{"compound": "CuZn", "space_group": "R-3m", "system": "(10-10) surface, 6.0 Å film", "method": "GGA-PBEsol", "average nearest-neighbour interatomic distance [Å]": 2.492, "geometric slab thickness excluding atomic radii [Å]": 5.038, "shortest interatomic distance d_min [Å]": 2.462}
{"compound": "MnFePtNi₅", "space_group": "Immm", "method": "GGA-PBEsol", "DOS within ~0.4 eV of EF [states/eV per atom]": 0.863, "spin polarisation in the vicinity of the Fermi level [%]": -23.27, "maximum site-projected spin moment [Bohr magnetons]": 3.144}
{"compound": "KTiZrSnO₆", "space_group": "Cm", "method": "GGA-PBEsol", "theoretical density [g/cm³]": 3.292, "average nearest-neighbour interatomic distance [Å]": 1.994, "lattice constant a [Å]": 9.298, "lattice parameter b [Å]": 5.762, "unit-cell edge length c [Å]": 7.416, "lattice parameter β (conventional cell) [degrees]": 93.97}
{"compound": "ordered W₀.₅Mo₀.₅", "space_group": "Imma", "system": "(001) surface, film thickness 4.4 Å", "method": "EAM (force field)", "surface formation energy [J/m²]": 2.38}
{"compound": "TaVTi₂O₈", "space_group": "Immm", "method": "GGA-PBEsol", "DOS within ~0.4 eV of EF [states/eV per atom]": 0.343, "spin polarisation in the vicinity of the Fermi level [%]": 82.85, "maximum site-projected spin moment [Bohr magnetons]": 1.540}
{"compound": "ordered Na₀.₅Li₀.₅BaPdH₃", "space_group": "P3̄m1", "method": "GGA-PBE", "bulk elastic modulus [GPa]": 36}
{"compound": "Si₃CGe₂", "space_group": "Cm", "method": "GGA-PBEsol", "DOS within ~0.4 eV of EF [states/eV per atom]": 0.095}
{"compound": "ZrAg₅Sn₂", "space_group": "Pmm2", "system": "Cd substituting for Sn (site 1 of 2), substitution level 1/8", "method": "DFT-LDA", "DOS within ~0.4 eV of EF [states/eV per atom]": 0.435}
{"compound": "Sn4S7Se", "space_group": "R3m", "system": "Cl substituting for S (site 2 of 3), 1 in 14", "method": "DFT-LDA", "lattice constant a [Å]": 7.353, "unit-cell edge length c [Å]": 17.62, "mean distance between the dopant and its 3 nearest neighbours [Å]": 2.739, "lattice volume change on a per-atom basis [%]": 0.206}
{"compound": "SnPtSe₂S₂", "system": "2D sheet", "method": "HSE06 hybrid DFT", "EA [eV]": 4.56}
{"compound": "orthorhombic palladium diselenide", "space_group": "Pbca", "system": "neutral interstitial Li, 24-atom simulation cell", "method": "r2SCAN meta-GGA", "DOS within ~0.4 eV of EF [states/eV per atom]": 0.562}
{"compound": "HfTaSe₄", "space_group": "C2/m", "method": "PBE+D3(BJ)", "bulk elastic modulus [GPa]": 42}
{"compound": "Ta₂VC₃", "space_group": "P3̄m1", "method": "GGA-PBE", "remark": "without LO-TO splitting", "highest phonon wavenumber at q = 0 (without LO–TO splitting) [cm⁻¹]": 664}
{"compound": "CsSrGa₄H₄", "space_group": "P2/m", "system": "neutral interstitial C, 40-atom simulation cell", "method": "r2SCAN meta-GGA", "DOS within ~0.4 eV of EF [states/eV per atom]": 0.120}
{"compound": "monoclinic Nb₆C₅", "space_group": "C2/m", "system": "(110) surface, film thickness 9.0 Å", "method": "GGA-PBEsol", "work function Φ [eV]": 3.36}
{"compound": "GaAlNP", "space_group": "Pmm2", "system": "neutral Al-site vacancy, 32-atom simulation cell", "method": "r2SCAN meta-GGA", "remark": "doubtful", "DOS within ~0.4 eV of EF [states/eV per atom]": 0.140}
{"compound": "Bi₂InSbS₂Te₄", "system": "2D sheet", "method": "GGA-PBEsol", "remark": "doubtful", "EA [eV]": 4.46}
{"compound": "TiAl₂", "space_group": "P2₁/m", "method": "GGA-PBE", "DOS within ~0.4 eV of EF [states/eV per atom]": 0.689}
{"compound": "Ga3Al2PAs4", "space_group": "R3m", "method": "GGA-PBE", "remark": "without LO-TO splitting", "highest phonon wavenumber at q = 0 (without LO–TO splitting) [cm⁻¹]": 420}
{"compound": "Be₃CuO₄", "space_group": "Amm2", "system": "Cl substituting for O (next to 4 Be), substitution level 1/16", "method": "PBE+D4", "remark": "doubtful", "DOS within ~0.4 eV of EF [states/eV per atom]": 0.225, "spin polarisation in the vicinity of the Fermi level [%]": -52.48}
{"compound": "ordered MgSn₀.₂₅Si₀.₇₅N₂", "space_group": "P3m1", "method": "GGA-PBE", "remark": "doubtful", "static dielectric constant": 11.0}
{"compound": "LaSi₂NbO₈", "space_group": "I4̄m2", "method": "r2SCAN meta-GGA", "lattice constant a [Å]": 6.889, "unit-cell edge length c [Å]": 5.997, "theoretical density [g/cm³]": 4.854, "average nearest-neighbour interatomic distance [Å]": 1.740, "Si–neighbour distance averaged over the 4 closest atoms [Å]": 1.640}
{"compound": "ordered Rb₀.₅Li₀.₅F", "space_group": "C2/c", "system": "(001) surface, film thickness 11.6 Å", "method": "HSE06@PBE", "EA [eV]": 0.74}
{"compound": "rock-salt ZrN", "space_group": "Fm-3m", "system": "(001) surface, 15.9 Å film", "method": "r2SCAN+rVV10", "work function Φ [eV]": 2.23, "lab value": "ZrN (Fm-3m): work function 3.9 eV"}